DFT results

| compound | symmetry | case | theory | remark | result |
|---|---|---|---|---|---|
| diamond cubic Si | Fd-3m | In on Si's site next to interstitial O, net spin 1 μB at charge 0 and 0 μB at charge -1 | HSE06 + one-dimensional multiphonon theory | the pair isn't bound at some charges; one vibration describes it poorly; from an extrapolated curve; near or past the s-wave limit, so it only shows fast capture; such values missed their lab check badly, and real capture can be far faster | direct multiphonon hole capture cross-section at 300 K, charge state -1 2.2e-13 cm²; direct multiphonon hole capture cross-section at 150 K, charge state -1 3.7e-13 cm²; direct multiphonon hole capture cross-section at 450 K, charge state -1 1.5e-13 cm²; Cp (300 K, direct multiphonon capture, defect charge q = -1 before capture) 3.4e-06 cm³/s; Ea(σp) near 300 K, q = -1 before capture -0.02 eV |
| 4H-silicon carbide | - | complex formed by a vanadium dopant on a silicon site and hydrogen in an interstitial position, at the k site of Si, total magnetic moment 1 μ_B for q = +1 and 2 μ_B for q = 0 | HSE06 + one-dimensional multiphonon theory | other routes probably dominate; such values missed their lab check badly, and real capture can be far faster | electron capture cross section by direct multiphonon emission at 300 K for the defect in charge state +1 6.4e-22 cm²; electron capture cross section by direct multiphonon emission at 150 K for the defect in charge state +1 4.5e-22 cm²; electron capture cross section by direct multiphonon emission at 450 K for the defect in charge state +1 1.4e-21 cm²; direct multiphonon rate coefficient for electron capture at T = 300 K into the defect with initial charge q = +1 1.3e-14 cm³/s; Ea of the electron capture cross section around 300 K, defect initially in charge state +1 0.03 eV |
| c-indium(III) oxide | - | nearest-neighbor H(i)–O(i) pair, total magnetic moment 1 μB for q = +2 and 0 μB for q = +1, metastable configuration at q = +2 | HSE06 + one-dimensional multiphonon theory | the pair isn't bound at some charges; the host also self-traps holes; from an extrapolated curve; the repulsion is overstated; such values missed their lab check badly, and real capture can be far faster | direct multiphonon hole capture cross-section at 300 K, charge state +1 1.2e-24 cm²; direct multiphonon hole capture cross-section at 450 K, charge state +1 8.8e-23 cm²; Cp (300 K, direct multiphonon capture, defect charge q = +1 before capture) 6.4e-18 cm³/s |
| wurtzite AlN | P63mc | Ag on Al's site, net spin 2 μB at charge 0 and 1 μB at charge -1 | DD-r²SCAN + one-dimensional multiphonon theory with HSE06 coupling | from an extrapolated curve; other routes probably dominate; such values missed their lab check badly, and real capture can be far faster | direct multiphonon hole capture cross-section at 300 K, charge state -1 1.6e-24 cm² |